Simulation summary

compound, symmetry, case, method, result
MgZnSeS, P3m1, holes, r2SCAN with spin–orbit coupling, absolute Seebeck coefficient S(T = 300 K) at doping level N = 1e+18 cm⁻³ 514 μV K⁻¹; absolute Seebeck coefficient S(T = 300 K) at doping level N = 1e+19 cm⁻³ 320 μV K⁻¹; absolute Seebeck coefficient S(T = 300 K) at doping level N = 1e+20 cm⁻³ 155 μV K⁻¹; absolute Seebeck coefficient S(T = 300 K) at doping level N = 1e+21 cm⁻³ 62 μV K⁻¹
C, Fd-3m, electrons, HSE06 with spin–orbit coupling, largest ratio of power factor to scattering time at 300 K 22 ×10¹⁰ W/(m K² s); largest ratio of power factor to scattering time at 600 K 62 ×10¹⁰ W/(m K² s); largest ratio of power factor to scattering time at 900 K 110 ×10¹⁰ W/(m K² s)